Calculated properties

With DFT-r2SCAN, we obtain for 1T-RhTe2 (#164) an rms group velocity of electrons at the Fermi energy of 7.32 10⁵ m/s, a plasma frequency for light polarized along a of 5.96 eV, a b-axis plasma energy ħω_p of 5.96 eV and an unscreened plasma frequency along c of 4.57 eV. Calculations on TaNi7 (#139) with DFT-r2SCAN yield an rms group velocity of electrons at the Fermi energy of 1.68 10⁵ m/s, a plasma frequency for light polarized along a of 3.11 eV, a b-axis plasma energy ħω_p of 3.11 eV and an unscreened plasma frequency along c of 2.47 eV. With DFT-r2SCAN, we obtain for TiV2C (Cmcm) an rms group velocity of electrons at the Fermi energy of 2.58 10⁵ m/s. With DFT-r2SCAN, we obtain for ZrAs2 (#62) an rms group velocity of electrons at the Fermi energy of 4.42 10⁵ m/s, a plasma frequency for light polarized along a of 2.09 eV, a b-axis plasma energy ħω_p of 1.90 eV and an unscreened plasma frequency along c of 1.14 eV.